Simulation summary

Within r2SCAN+D3(BJ), the (001) facet of TaPt$_2$ (space group Pnma, no. 62) (film thickness 4.3 Å) is found to have a work function of 4.24 eV.
The (100) facet of SrPdP (space group I4$_1$md, no. 109) (film thickness 10.5 Å) was studied in DFT-HSE06, where its work function equals 3.25 eV.
Within DFT-HSE06, the (0001) facet of Pd$_8$AuSn$_6$ (space group R-3, no. 148) (film thickness 10.9 Å) is found to have a work function of 4.52 eV.
Within r2SCAN+SOC, the (100) facet of BaPt$_4$Si$_4$ (space group I4/m, no. 87) (film thickness 12.7 Å) is found to have a work function of 4.24 eV.
Within DFT-r2SCAN, the (010) facet of Sr$_3$Pd$_2$Sn$_3$ (space group C2/m, no. 12) (film thickness 7.0 Å) is found to have a work function of 3.62 eV.
The (110) surface of AuNiSb (space group F-43m) (4.2 Å film) was studied in MS-B86bl, where its work function equals 4.57 eV.
Within DFT-PBEsol, a thin (0001)-oriented layer of MgFe$_6$Ge$_4$ (thickness ≈ 13 Å, indices referred to the ordered cell, Si substituted for the outermost Ge) is found to have a work function of 4.97 eV.
The (110) facet of Heusler ScPd$_2$Ga (film thickness 15.6 Å) was studied in DFT-PBEsol, where its work function equals 4.06 eV.
Within r2SCAN+rVV10, the (110) surface of Pt2NiCu3 (space group C2/m) (10.1 Å film) is found to have a work function of 4.81 eV.
The (001) surface of Y3Ge2Si2 (space group C2/m) (13.4 Å film) was studied in DFT (LDA), where its work function equals 3.21 eV.
The (100) facet of U$_2$Rh$_2$In (space group P4/mbm, no. 127) (film thickness 3.8 Å) was studied in DFT-r2SCAN, where its work function equals 3.32 eV.
Within DFT-HSE06, the (11-20) facet of Mo$_2$GaC (space group R3m, no. 160) (film thickness 4.5 Å) is found to have a work function of 4.07 eV.
The (101) facet of Pt$_2$Ni$_3$ (space group I4/mmm, no. 139) (film thickness 10.6 Å) was studied in DFT-PBEsol, where its work function equals 4.93 eV.
Within DFT-PBEsol, the (110) facet of V$_3$CoNi$_2$ (space group P4/mmm, no. 123) (film thickness 8.9 Å) is found to have a work function of 4.46 eV.
Tellurium-site bromine in a sheet of TaWS$_3$Te (substitution level 1/6) was studied in mBEEF (remark: doubtful), where its work function equals 5.98 eV.
Within DFT-r2SCAN, the (110) facet of HfCu$_2$ (space group I4/mmm, no. 139) (film thickness 6.9 Å) is found to have a work function of 4.20 eV.
Within r2SCAN+SOC, the (10-11) facet of Pt$_3$Te$_2$ (space group R32, no. 155) (film thickness 14.1 Å) is found to have a work function of 4.52 eV.
Within DFT-HSE06, the (11-20) facet of Rh$_3$NiGa$_2$ (space group P-3m1, no. 164) (film thickness 4.2 Å) is found to have a work function of 4.80 eV.
The (110) facet of Au$_5$Cu$_4$Ge (space group P4/mmm, no. 123) (film thickness 6.6 Å) was studied in DFT-HSE06, where its work function equals 4.88 eV.
The (100) surface of La2Rh2Pd (space group P4/mbm) (7.4 Å film) was studied in HISS, where its work function equals 2.58 eV.
The (100) surface of Rb2RuCl5Br (space group I4mm) (10.6 Å film) was studied in WC, where its work function equals 5.58 eV.
The (10-10) facet of Y$_2$ScGa$_6$ (space group P6/mmm, no. 191) (film thickness 12.7 Å) was studied in HISS, where its work function equals 4.23 eV.
The (110) surface of Cr2Al3 (space group P4132) (9.1 Å film) was studied in DFT-PBEsol, where its work function equals 4.27 eV.
Within DFT-PBEsol, the (101) facet of MoSi2-type Au$_2$Al (space group I4/mmm, no. 139) (film thickness 6.2 Å) is found to have a work function of 4.78 eV.